DFT results

B3LYP-D4/C-PCM gives the second transition state in the aqueous cleavage of the Ga-N bond of GaCl2(H2O)-NHGa(OH)2(H2O) (a cluster model of GaN) by H2O2 (keeping its O-O bond) (3 further explicit waters, etchant at 1 mol/L, a path on which the metal first binds the new group; at this point: Ga-N breaks) a Ga-N distance (bond to the leaving group) of 2.595 Å and a magnitude of the imaginary frequency of 118 cm-1.
B3LYP-D4/C-PCM gives the intermediate state in Ga-N bond cleavage by F⁻(aq) in GaN modeled as the cluster GaCl2(H2O)-NHGa(OH)2(H2O) (3 further explicit waters, etchant at 1 mol/L, a path on which the metal first binds the new group; at this point: with the bond whole and a new group other than water on the metal) a Ga-N distance (bond to the leaving group) of 1.938 Å, a Ga-F distance (new bond) of 1.833 Å and an angle between the new bond and the bond to the leaving group of 108 degrees.
B3LYP-D4/C-PCM predicts that transition state 1 of the GaCl2(H2O)-NHGa(OH)2(H2O) + HF2⁻ reaction in water (Ga–N scission, cluster model of GaN) (3 further explicit waters, etchant at 1 mol/L, a path on which the metal first binds the new group; at this point: Ga-F forms) has a Ga-N distance (bond to the leaving group) of 1.960 Å, a magnitude of the imaginary frequency of 75 cm-1, a Ga-F distance (forming bond) of 2.670 Å and an angle between the forming bond and the bond to the leaving group of 72 degrees.
B3LYP-D4/C-PCM gives TS2 of Ga–N bond oxidation by Br2(aq), GaCl2(H2O)–NH2 model cluster of GaN (3 further explicit waters, etchant at 1 mol/L, multistep oxidation; at this point: Br-Br breaks) (remark: the vibrations don't confirm a saddle) a Ga-N distance (bond to the leaving group) of 2.004 Å and a magnitude of the imaginary frequency of 27 cm-1.